Computed values

a-GaZnO (Ga:Zn = 1:1), O atom (neighbours Ga at 1.87 Å (which has 4 O), Ga at 1.88 Å (2 O), Zn at 1.93 Å (4 O); 2.73 Å from the defect) at an O vacancy holding one H (charge -1; as H on metal; the missing O was bonded to 2 Ga and 2 Zn; nearest metals Ga at 1.1 Å, Ga at 1.7 Å, Zn at 2.3 Å, Zn at 2.4 Å and Zn at 3.5 Å) / HSE06 on r²SCAN geometries (remark: such values missed their lab check; a learned potential made the glass; metals trap two of the electrons) / NQCC C_Q for ¹⁷O: 6.01 MHz / asymmetry parameter of the nuclear quadrupole interaction: 0.58
a-GaZnO (Ga:Zn = 1:2), O atom (bonded to 2 Ga and 2 Zn; 2.84 Å from the defect) at an O vacancy holding two H (charge 0; as two H on metals; the missing O was bonded to 2 Ga and 1 Zn; nearest metals Zn at 1.7 Å, Ga at 2.3 Å, Ga at 2.3 Å, Zn at 3.4 Å and Ga at 3.4 Å) / LAK on r²SCAN geometries (remark: such values missed their lab check; a learned potential made the glass) / NQCC C_Q for ¹⁷O: 2.30 MHz
a-InGaO (In:Ga = 2:1), O atom (bonded to 4 In; to 3 In without the defect; 2.41 Å from the defect) at an O vacancy holding one H (charge -1; as H on metal; the missing O was bonded to 2 In and 1 Ga; nearest metals In at 1.6 Å, Ga at 1.8 Å, In at 2.2 Å, In at 3.5 Å and In at 3.5 Å) / r2SCAN meta-GGA (remark: such values missed their lab check; a learned potential made the glass; it may ionize in a larger cell; metals trap two of the electrons, and in HSE06 such forms are almost never as stable as charge +1) / NQCC C_Q for ¹⁷O: -2.00 MHz / asymmetry parameter of the nuclear quadrupole interaction: 0.07
a-InGaZnO (In:Ga:Zn = 2:3:1), O atom (bonded to 3 In and 1 Ga; 2.35 Å from the defect) at interstitial H (charge -1; as a hydroxyl; nearest metals In at 2.6 Å, In at 2.7 Å, In at 2.7 Å, In at 2.8 Å and In at 2.9 Å) / LAK on r²SCAN geometries (remark: such values missed their lab check; a learned potential made the glass; it may ionize in a larger cell; metals trap two of the electrons, and in HSE06 such forms are almost never as stable as charge +1; includes a lasting rearrangement of the glass) / NQCC C_Q for ¹⁷O: 2.74 MHz